Simulation summary

compound & space group & case & theory & remark & result \\
\hline
B2 AlCo & Pm-3m & - & DFT-PBE & - & density of states within about 0.4 eV of the Fermi level 0.452 states/eV per atom \\
tetragonal tungsten disilicide(001) & - & slab thickness = 7.8 Å & PW91 & doubtful: it includes the strain energy of another functional's geometry & surface energy 2.36 J/m² \\